Y3PtZn3Ge2 (P-62m, No. 189)
functional: DFT-r2SCAN
lightness in the CIE L*a*b* color space: 74
a* (CIELAB colour): 2
CIELAB yellow-blue coordinate b*: 1
CIELAB chroma C*: 3

Ge(SO3)2 (P21/c)
functional: DFT-r2SCAN
V/N: 13.0 Å³/atom

Sr2Pd2Ge (Fdd2, No. 43)
functional: DFT-r2SCAN
Sr 4d PDOS at EF (states/eV/Sr atom): 0.10
Pd 4d PDOS at EF (states/eV/Pd atom): 0.038
Ge 4s PDOS at EF (states/eV/Ge atom): 0.008
Ge 4p PDOS at EF (states/eV/Ge atom): 0.10

AgCuAl2S4 (I-42m, No. 121)
functional: DFT-r2SCAN
electron mass m* in the basal (ab) plane: 0.24 mₑ
conduction-band effective mass along c: 0.33 mₑ

K3Hg2Cl2F5 (I4/mmm)
functional: DFT-r2SCAN
ΔHf: -2.08 eV per atom

BaCuSbSe3 (Pbam)
functional: r2SCAN+rVV10
average QTAIM charge of Ba: 1.45 e
average QTAIM charge of Cu: 0.37 e
average QTAIM charge of Sb: 0.87 e
average QTAIM charge of Se: -0.90 e

LiHfAl6 (P4/mmm)
functional: DFT-r2SCAN
V/N: 16.4 Å³/atom

C13H16N2O2S (P-1, No. 2)
functional: DFT-HSE06
calculated minimum direct energy gap: 3.36 eV
calculated band gap with SOC: 3.24 eV